Q: What does r2SCAN+rVV10+SOC give for a (110)-oriented surface of CsAuC2 (P4/mmm) (film thickness 10.0 Å)?
A: The surface energy γ is 0.21 J/m^2.

Q: What does DFT-LDA give for a (010)-oriented surface of AGS (AgGaS2) (Pna2_1) (film thickness 4.0 Å) (remark: doubtful: it includes the strain energy of another functional's geometry)?
A: The surface energy γ is 0.46 J/m^2.

Task: estimate the DFT-LDA result for a (110)-oriented surface of CaRu2Ga3 (Cmcm) (film thickness 6.0 Å) (remark: doubtful: it includes the strain energy of another functional's geometry).
Answer: surface energy γ 1.65 J/m^2

Task: estimate the WC result for a (001)-oriented surface of Hf2TiN2 (C2/m) (film thickness 22.5 Å) (remark: doubtful: it includes the strain energy of another functional's geometry).
Answer: surface energy γ 2.63 J/m^2

Q: What does PBEsol+U give for a (10-10)-oriented surface of manganese(II) selenide (MnSe) (P6_3mc) (film thickness 14.3 Å) (remark: not the ground state; doubtful: it includes the strain energy of another functional's geometry)?
A: The surface energy γ is 0.43 J/m^2.

Q: What does r2SCAN+D3(BJ) give for a (001)-oriented surface of LaZrCu (Cmcm) (film thickness 12.3 Å)?
A: The surface energy γ is 1.48 J/m^2.

Q: What does hybrid DFT (HSE06) give for the (110) surface of Y3Cu4Si2 (C2/m) (7.6 Å film) (remark: doubtful: it includes the strain energy of another functional's geometry)?
A: The surface energy γ is 1.65 J/m^2.

Task: estimate the PBEsol+SOC result for a (001)-oriented surface of ZrTiSn (I4/mmm) (film thickness 7.8 Å) (remark: doubtful: it includes the strain energy of another functional's geometry).
Answer: surface energy γ 1.36 J/m^2

Q: What does SevenNet-l3i5+D3(BJ) (machine-learned potential) give for a (11-20)-oriented surface of BaOsF6 (R-3) (film thickness 3.7 Å) (remark: doubtful)?
A: The surface energy γ is 0.41 J/m^2.

Task: estimate the MACE-MPA-0 (machine-learned potential) result for a (010)-oriented surface of InGa2N2As (Imm2) (film thickness 5.4 Å).
Answer: surface energy γ 0.66 J/m^2

Task: estimate the PBEsol+D3(BJ) result for a (001)-oriented surface of SrSnF6 (Fm-3m) (film thickness 4.4 Å).
Answer: surface energy γ 0.39 J/m^2

Task: estimate the DFT (r2SCAN) result for a (100)-oriented surface of Ir5Rh4 (I4/mmm) (film thickness 4.0 Å).
Answer: surface energy γ 2.75 J/m^2

Task: estimate the DFT (PBEsol) result for a (100)-oriented surface of GdCoSi3 (I4mm) (film thickness 4.0 Å).
Answer: surface energy γ 1.64 J/m^2

Q: What does PET-MAD-S 1.6 (machine-learned potential) give for a (11-20)-oriented surface of TiTa2Ru4Al (R-3m) (film thickness 6.5 Å)?
A: The surface energy γ is 2.62 J/m^2.

Task: estimate the DFT (r2SCAN) result for a (11-20)-oriented surface of WMo2Ru3 (P-6m2) (film thickness 8.2 Å).
Answer: surface energy γ 2.77 J/m^2

Task: estimate the hybrid DFT (HSE06) result for a (100)-oriented surface of Ga2BAs2Sb (Imm2) (film thickness 5.8 Å).
Answer: surface energy γ 0.77 J/m^2